First-principles data

orthorhombic SbO2(OH) [Fdd2] by r2SCAN meta-GGA => number of electrons in occupied 1s states per H atom 0.3, centre of gravity of the occupied H 1s states with respect to the top of the valence band -6.79 eV
orthorhombic Mg5Rh6Ge [Immm] by r2SCAN meta-GGA => number of electrons in occupied 4d states per Rh atom 8.8, centroid of the occupied Rh 4d PDOS (E_F = 0) -2.00 eV, number of electrons in occupied 4s states per Ge atom 1.4, centroid of the occupied Ge 4s PDOS (E_F = 0) -9.37 eV, number of electrons in occupied 4p states per Ge atom 2.9, centroid of the occupied Ge 4p PDOS (E_F = 0) -4.04 eV
Heusler Au2ZrIn [Fm-3m] by r2SCAN meta-GGA => number of electrons in occupied 5p states per In atom 2.6, centroid of the occupied In 5p PDOS (E_F = 0) -3.86 eV
monoclinic AcRuO4Cl [C2/m] by r2SCAN meta-GGA => number of electrons in occupied 6d states per Ac atom 1.0, centre of gravity of the occupied Ac 6d states with respect to the top of the valence band -3.80 eV, number of electrons in occupied 5f states per Ac atom 0.4, centre of gravity of the occupied Ac 5f states with respect to the top of the valence band -3.13 eV, number of electrons in occupied 4d states per Ru atom 5.4, centre of gravity of the occupied Ru 4d states with respect to the top of the valence band -5.70 eV
rhombohedral SrBi2SnO6 [R3] by r2SCAN meta-GGA => number of electrons in occupied 5p states per Sn atom 0.9, centre of gravity of the occupied Sn 5p states with respect to the top of the valence band -3.78 eV, number of electrons in occupied 2p states per O atom 5.1, centre of gravity of the occupied O 2p states with respect to the top of the valence band -2.28 eV
tetragonal GdYCu2O2Te2 [P4mm] by r2SCAN meta-GGA => number of electrons in occupied 5p states per Te atom 4.8, centre of gravity of the occupied Te 5p states with respect to the top of the valence band -3.42 eV
orthorhombic Hf3In5 [Cmmm] by r2SCAN meta-GGA => number of electrons in occupied 5d states per Hf atom 3.2, centroid of the occupied Hf 5d PDOS (E_F = 0) -1.91 eV, number of electrons in occupied 5s states per In atom 1.0, centroid of the occupied In 5s PDOS (E_F = 0) -6.13 eV, number of electrons in occupied 5p states per In atom 2.1, centroid of the occupied In 5p PDOS (E_F = 0) -3.54 eV
monoclinic Sc6SnGe2Te3 [C2/m] by r2SCAN meta-GGA => number of electrons in occupied 3d states per Sc atom 1.8, centroid of the occupied Sc 3d PDOS (E_F = 0) -2.09 eV, number of electrons in occupied 5s states per Sn atom 1.5, centroid of the occupied Sn 5s PDOS (E_F = 0) -7.24 eV, number of electrons in occupied 5p states per Sn atom 3.3, centroid of the occupied Sn 5p PDOS (E_F = 0) -1.62 eV
LaRuSi3 [I4mm] by r2SCAN meta-GGA => number of electrons in occupied 5d states per La atom 2.3, centroid of the occupied La 5d PDOS (E_F = 0) -2.99 eV, number of electrons in occupied 4f states per La atom 0.2, centroid of the occupied La 4f PDOS (E_F = 0) -1.85 eV, number of electrons in occupied 4d states per Ru atom 7.6, centroid of the occupied Ru 4d PDOS (E_F = 0) -2.63 eV
monoclinic HfRuGa2 [P21/m] by r2SCAN meta-GGA => number of electrons in occupied 4p states per Ga atom 2.2, centroid of the occupied Ga 4p PDOS (E_F = 0) -3.74 eV
orthorhombic RhGa2 [Cmcm] by r2SCAN meta-GGA => number of electrons in occupied 4d states per Rh atom 8.4, centroid of the occupied Rh 4d PDOS (E_F = 0) -2.93 eV, number of electrons in occupied 4s states per Ga atom 1.0, centroid of the occupied Ga 4s PDOS (E_F = 0) -7.01 eV, number of electrons in occupied 4p states per Ga atom 2.0, centroid of the occupied Ga 4p PDOS (E_F = 0) -4.09 eV
monoclinic PbHBrF2 [P21/m] by r2SCAN meta-GGA => number of electrons in occupied 6s states per Pb atom 2.0, centre of gravity of the occupied Pb 6s states with respect to the top of the valence band -5.86 eV, number of electrons in occupied 6p states per Pb atom 0.9, centre of gravity of the occupied Pb 6p states with respect to the top of the valence band -2.96 eV, number of electrons in occupied 1s states per H atom 0.3, centre of gravity of the occupied H 1s states with respect to the top of the valence band -7.58 eV
Mg2Rh3Sn2 [R-3m] by r2SCAN meta-GGA => number of electrons in occupied 4d states per Rh atom 8.6, centroid of the occupied Rh 4d PDOS (E_F = 0) -2.38 eV, number of electrons in occupied 5s states per Sn atom 1.4, centroid of the occupied Sn 5s PDOS (E_F = 0) -8.12 eV, number of electrons in occupied 5p states per Sn atom 2.8, centroid of the occupied Sn 5p PDOS (E_F = 0) -3.62 eV
cubic (H3O)2KAlF6 [Pa-3] by r2SCAN meta-GGA => number of electrons in occupied 3p states per K atom 6.0, centre of gravity of the occupied K 3p states with respect to the top of the valence band -8.90 eV, number of electrons in occupied 3p states per Al atom 0.5, centre of gravity of the occupied Al 3p states with respect to the top of the valence band -2.55 eV, number of electrons in occupied 2p states per O atom 5.0, centre of gravity of the occupied O 2p states with respect to the top of the valence band -3.86 eV
rhombohedral K3Cr(OH)6 [R-3c] by r2SCAN+U => number of electrons in occupied 1s states per H atom 0.3, centre of gravity of the occupied H 1s states with respect to the top of the valence band -5.88 eV
usovite-type Ba2CaCoFe2F14 by r2SCAN+U => number of electrons in occupied 2p states per F atom 5.7, centre of gravity of the occupied F 2p states with respect to the top of the valence band -3.72 eV
rock-salt PuAs by r2SCAN+rVV10 => number of electrons in occupied 6d states per Pu atom 2.2, number of electrons in occupied 5f states per Pu atom 5.2, centroid of the occupied Pu 5f PDOS (E_F = 0) -1.06 eV, number of electrons in occupied 4s states per As atom 1.4, centroid of the occupied As 4s PDOS (E_F = 0) -10.25 eV, number of electrons in occupied 4p states per As atom 3.5
monoclinic Mg2C3 [C2/m] by r2SCAN meta-GGA => number of electrons in occupied 2p states per C atom 3.7, centre of gravity of the occupied C 2p states with respect to the top of the valence band -4.59 eV
cubic Sr6Sn2ON [Fm-3m] by r2SCAN+rVV10 => number of electrons in occupied 2p states per N atom 4.9, centroid of the occupied N 2p PDOS (E_F = 0) -1.00 eV
triclinic C9H7FO [P-1] by r2SCAN+rVV10 => number of electrons in occupied 2p states per C atom 2.8, centre of gravity of the occupied C 2p states with respect to the top of the valence band -4.72 eV, number of electrons in occupied 1s states per H atom 0.7, centre of gravity of the occupied H 1s states with respect to the top of the valence band -5.43 eV, number of electrons in occupied 2p states per O atom 4.6, centre of gravity of the occupied O 2p states with respect to the top of the valence band -3.08 eV
monoclinic Y2RhSnSi [C2/m] by r2SCAN meta-GGA => number of electrons in occupied 4d states per Y atom 2.1, centroid of the occupied Y 4d PDOS (E_F = 0) -2.27 eV, number of electrons in occupied 4d states per Rh atom 8.4, centroid of the occupied Rh 4d PDOS (E_F = 0) -2.89 eV, number of electrons in occupied 5s states per Sn atom 1.3, centroid of the occupied Sn 5s PDOS (E_F = 0) -7.77 eV
orthorhombic Ca2InSn5 [Pbam] by r2SCAN meta-GGA => number of electrons in occupied 5s states per In atom 1.4, centroid of the occupied In 5s PDOS (E_F = 0) -4.88 eV, number of electrons in occupied 5p states per In atom 2.0, centroid of the occupied In 5p PDOS (E_F = 0) -3.26 eV, number of electrons in occupied 5s states per Sn atom 1.7, centroid of the occupied Sn 5s PDOS (E_F = 0) -6.78 eV
orthorhombic VWAsP [Pmn21] by r2SCAN meta-GGA => number of electrons in occupied 4p states per As atom 3.6, centroid of the occupied As 4p PDOS (E_F = 0) -4.31 eV, number of electrons in occupied 3p states per P atom 3.6, centroid of the occupied P 3p PDOS (E_F = 0) -4.70 eV
orthorhombic CaAuIn2 [Cmcm] by r2SCAN meta-GGA => number of electrons in occupied 5d states per Au atom 9.6, centroid of the occupied Au 5d PDOS (E_F = 0) -5.14 eV, number of electrons in occupied 5s states per In atom 1.3, centroid of the occupied In 5s PDOS (E_F = 0) -5.78 eV, number of electrons in occupied 5p states per In atom 2.5, centroid of the occupied In 5p PDOS (E_F = 0) -2.90 eV